DFT results

With r2SCAN+rVV10, we obtain for MoSiO2 in P3m1 (at 1 GPa) a volume of 11.3 Å^3/atom.